Simulation summary

Compound; Symmetry; Functional; Volume [Å³ per atom]
U-Ru-Ga compound URuGa; P-62m, hexagonal; MACE-MPA-0 (machine-learned potential); 18.3
yttrium nickel palladium arsenide (Y4NiPd3As4); Pm, monoclinic; SevenNet-l3i5 (machine-learned potential); 19.1
indium bismuth selenide (InBiSe2); R3m, rhombohedral; HSE06; 30.1
V-W-Mo-Pd compound VWMoPd; I4mm, tetragonal; PBEsol; 14.7